First-principles data

Compound & Space group & Case & Theory & Remark & Surface energy [J/m2] \\
\hline
Zn$_{3}$BeS$_{4}$ (110) & I$\bar{4}$2m, tetragonal & - & r²SCAN+rVV10 & - & 0.73 \\
ScIn$_{2}$GaO$_{6}$ (01$\bar{1}$2) & R3, rhombohedral & - & DFT-r2SCAN & - & 1.36 \\
Er$_{2}$Pt$_{2}$O$_{7}$ (111) & Fd$\bar{3}$m, cubic & - & DFT-r2SCAN & may be polar & 1.78 \\
CuGaPb$_{2}$ (100) & I4/mcm, tetragonal & - & DFT-r2SCAN & perhaps lowered by a distortion & 0.26 \\
LiGdH$_{2}$O (101) & Pnma, orthorhombic & - & DFT-r2SCAN & - & 0.89 \\
HfW$_{4}$C$_{5}$ (20$\bar{2}$3) & P6$_{3}$/mmc, hexagonal & - & DFT-r2SCAN & - & 3.41 \\
Cu$_{11}$Au$_{7}$Si$_{2}$ (11$\bar{2}$) & Cm, monoclinic & - & DFT-r2SCAN & - & 1.21 \\
AlI12LiZr6 (3-1-21) surface & #148 & - & r²SCAN+rVV10 & - & 0.29 \\
niobium(III) oxide (01$\bar{1}$2) & R$\bar{3}$c, rhombohedral & - & DFT-r2SCAN & - & 0.93 \\
BiNbO5 & Cc & (40-1) surface & DFT-r2SCAN & may be polar & 0.90 \\
HoNi2B2 & C2/c & (021) surface, no spin & DFT-r2SCAN & - & 1.98 \\
Zr$_{6}$O$_{11}$ (011) & Pmm2, orthorhombic & - & DFT-r2SCAN & - & 1.39 \\
NaPd$_{5}$ (30$\bar{3}$1) & P6/mmm, hexagonal & - & DFT-r2SCAN & - & 1.25 \\
gamma-copper(I) bromide (210) & F$\bar{4}$3m, cubic & - & r²SCAN+rVV10 & - & 0.27 \\
KSiIO$_{6}$ (0001) & P312, trigonal & - & r²SCAN+rVV10 & - & 0.54 \\
KTa3O8 & Cmcm & (010) surface & DFT-r2SCAN & - & 0.22 \\